{"formula": "Im3̄m Na(100)/Pm3̄m BaZrO₃(100) interface", "xc": "r2SCAN+rVV10", "remark": "this method failed a lab check: work of separation", "work of separation [J/m²]": 0.835}
{"formula": "P6₃/mmc Pt₂B(0001)/Fm3̄m Li₃Sb(111) interface", "xc": "r2SCAN+rVV10", "remark": "this method failed a lab check: work of separation", "work of separation [J/m²]": 1.96}